Simulation summary

rhombohedral Fe3Cu2 intermetallic (R-3m)
functional: PBEsol
remark: not the ground state
formation energy: 0.11 eV per atom

hexagonal ruthenium germanide RuGe (P63/mmc), NiAs-type input structure
functional: r2SCAN
remark: doubtful
average electron speed at the Fermi level: 2.041 10⁵ m/s

Mn8Ge (I4/mmm)
functional: MS-PBEl
D(E) averaged from about 0.2 eV below to about 0.2 eV above EF: 1.033 states/eV per atom

monoclinic Ba2Sr4N3H3 (C2/m), (010) biaxial strain, ε = +0.5%
functional: r²SCAN+rVV10
effective mass of electrons: 0.58 m0